Relaxed structures from a DFT study of a free-standing (001) film of 4 cation layers cut from tetragonal (P42/nmc) HfO2; indexed on a 3.6 × 3.6 × 5.2 Å cell, with 2 × (O replaced by 2 F) on each face per 25 Å² cell

They can include metastable forms, forms that only their symmetry keeps from distorting, and reference structures, such as a clean host or a free molecule. Many lattices were held, and may come from another functional. Learned potentials proposed many of the starting structures, and made any amorphous part.

A film (8 F, 8 Hf and 12 O atoms), relaxed in r2SCAN+rVV10:
28
Lattice="5.0421 0 0 0 5.0421 0 0 0 24.2" pbc="T T F"
F 4.01 0.988 6.99
F 1.489 1.53 6.99
F 3.632 3.622 7.373
F 1.111 3.938 7.373
Hf 2.54 0.161 8.197
Hf 0.019 2.357 8.197
O 0.785 0.706 9.225
O 3.305 1.813 9.225
O 0.709 3.192 9.91
O 3.23 4.369 9.91
Hf 2.521 2.66 10.905
Hf 0 4.901 10.905
O 3.762 1.187 11.918
O 1.241 1.333 11.918
O 3.762 3.708 12.282
O 1.241 3.854 12.282
Hf 2.521 0.14 13.295
Hf 0 2.38 13.295
O 0.709 0.671 14.29
O 3.23 1.849 14.29
O 0.785 3.228 14.975
O 3.306 4.335 14.975
Hf 2.541 2.684 16.003
Hf 0.02 4.879 16.004
F 3.633 1.103 16.827
F 1.111 1.418 16.827
F 4.01 3.511 17.21
F 1.489 4.053 17.21
